DFT results

When SbGaF₆ (space group R-3) (lattice fixed to that of SbAlF₆) is calculated with DFT-PBEsol, the lowest optical phonon frequency at Γ (imaginary shown as negative) is 111.5 cm^-1. When intermetallic MgYCuZn (space group F-43m) is calculated with DFT-r2SCAN, the lowest optical phonon frequency at Γ (imaginary shown as negative) is 97.59 cm^-1. We ran DFT-HSE06 on the francium yttrium selenide FrYSe₂ (space group R-3m) (uniaxial [11-20] strain of +0.8%) and found that its lowest optical phonon frequency at Γ (imaginary shown as negative) is 46.12 cm^-1. We ran DFT-PBEsol on the zirconium molybdenum nitride ZrMoN₂ (space group Amm2) and found that its lowest optical phonon frequency at Γ (imaginary shown as negative) is 199.6 cm^-1, its electron-phonon interaction constant lambda is 0.240 and its electronic mean free path at room temperature is 7.610 nm. We ran CHGNet 0.3.0+D3(BJ) (machine-learned potential) on α-AuO₂F₆ (under an applied pressure of 2 GPa) and found that its lowest optical phonon frequency at Γ (imaginary shown as negative) is 68.26 cm^-1. We ran SevenNet-0 (machine-learned potential) on AgGa₂SbTe₂ (space group I-4m2) and found that its lowest optical phonon frequency at Γ (imaginary shown as negative) is 37.45 cm^-1. When NbRhCo4 (space group F-43m) is calculated with PET-OMat-S (machine-learned potential), the lowest optical phonon frequency at Γ (imaginary shown as negative) is 104.4 cm^-1. We ran PET-OMat-S (machine-learned potential) on ordered Mg₀.₅Cd₀.₅GeAs₂ (space group I-4) (under an applied pressure of 2 GPa) and found that its lowest optical phonon frequency at Γ (imaginary shown as negative) is 47.55 cm^-1. We ran DFT-HSE06 on intermetallic HfIr (space group P4/mmm) and found that its lowest optical phonon frequency at Γ (imaginary shown as negative) is 124.8 cm^-1. When K₂MoOF₅ (space group I4mm) is calculated with PET-OMat-S (machine-learned potential), the lowest optical phonon frequency at Γ (imaginary shown as negative) is -63.31 cm^-1. We ran rVV10 on Nb3Te2 (space group I4/mmm) (+1% biaxial strain in the (001) plane) and found that its lowest optical phonon frequency at Γ (imaginary shown as negative) is 48.63 cm^-1. We ran PET-OMAD-S (machine-learned potential) on intermetallic ZrCuAg (space group I4mm) and found that its lowest optical phonon frequency at Γ (imaginary shown as negative) is 152.1 cm^-1. When CsRbO₂Cl (space group Cm) is calculated with DFT-HSE06, the lowest optical phonon frequency at Γ (imaginary shown as negative) is 50.56 cm^-1. When LaZnPO (space group R-3m) (uniaxial [11-20] strain of -1.5%) is calculated with DFT-r2SCAN, the lowest optical phonon frequency at Γ (imaginary shown as negative) is 73.31 cm^-1. We ran PET-OMAD-S (machine-learned potential) on intermetallic SrMgSn₂Al (space group I-4m2) and found that its lowest optical phonon frequency at Γ (imaginary shown as negative) is 67.83 cm^-1. We ran DFT-PBEsol on intermetallic Ti₅Co (space group P4/mmm) and found that its lowest optical phonon frequency at Γ (imaginary shown as negative) is 99.75 cm^-1.